First-principles data

PET-OMat-S (machine-learned potential) predicts that Na2HgSiS4 (space group I-42m) has a ΔH<sub>f</sub> of -0.77 eV per atom.
DFT-PBEsol predicts that InCuMg<sub>2</sub>S<sub>4</sub> (space group I-42m, tetragonal) has a ΔH<sub>f</sub> of -0.95 eV per atom.
DFT-r2SCAN predicts that TlGaCl5F (space group P1) has a ΔH<sub>f</sub> of -1.21 eV per atom.
SOGGA gives Zn<sub>3</sub>InAu<sub>2</sub> (space group P-4m2, tetragonal) a ΔH<sub>f</sub> of -0.09 eV per atom.